According to MS-PBEl, a neutral rhodium vacancy (V_Rh) in Mg-Rh-Ni compound Mg₄RhNi (P4/mmm, tetragonal) (24-atom cell) has a density of states within about 0.4 eV of the Fermi level of 0.445 states/eV per atom.
At the HSE06 level, sodium at the strontium position (Na_Sr) (5-fold site) in strontium mercury phosphide Sr₂HgP₂ (Cmc2₁, orthorhombic) (5% Na) shows a calculated widest gap near the Fermi level of 1.034 eV and a calculated gap between filled and empty levels of 0.000 eV.
According to r2SCAN, cadmium at the aluminum position (Cd_Al) in Pd-Ag-Al compound Pd₃Ag₂Al (C2/m, monoclinic) (1 in 6) has a density of states within about 0.4 eV of the Fermi level of 0.247 states/eV per atom.
According to r2SCAN, the Al-Ir-Co compound AlIrCo₄ (F-43m, cubic) has a density of states within about 0.4 eV of the Fermi level of 0.925 states/eV per atom, a spin polarisation near the Fermi level of -61.67 % and a largest spin moment on one atom of 1.875 μB.
According to r2SCAN, the (001) surface of Tl2Pd3Se4 (Fmmm) (12.0 Å film) has an electron affinity of 3.96 eV.
According to PBEsol, a neutral aluminum vacancy (V_Al) in La-Pd-Al compound LaPd₅Al₂ (I4/mmm, tetragonal) (32-atom cell) has a density of states within about 0.4 eV of the Fermi level of 0.322 states/eV per atom.
According to HSE06, the (101) face of Ti-Co-Pd compound Ti₂Co₂Pd (P4/mbm, tetragonal) (7.9 Å film) has a density of states within about 0.2 eV of the Fermi level of 0.510 states/eV per atom.
According to HSEsol, the Ir-Ni-Pd compound Ir₄Ni₂Pd₃ (Immm, orthorhombic) has a volume of 13.2 Å³ per atom.